{"formula": "ZrSSe", "case": "free-standing 2D crystal, +3% biaxial strain in its plane", "xc": "rSCAN", "remark": "doubtful", "ionization potential [eV]": 6.42}
{"formula": "BiAsSe2Te", "case": "free-standing 2D crystal", "xc": "HSE06@PBE", "remark": "doubtful", "ionization potential [eV]": 6.12}
{"formula": "HfSSe", "case": "free-standing 2D crystal", "xc": "PW91", "remark": "doubtful", "ionization potential [eV]": 5.74}
{"formula": "MgZnCl4", "case": "free-standing 2D crystal", "xc": "r2SCAN+D3(BJ)", "ionization potential [eV]": 8.24}